{"compound": "Ge2Sn", "space_group": "P-3m1", "method": "r2SCAN", "frequency of the lowest Γ-point optical mode (negative values denote imaginary frequencies) [cm^-1]": 45.62}
{"compound": "LuVN₂F₂", "space_group": "P-4m2", "method": "PBE", "mean atomic volume [A^3/atom]": 11.7}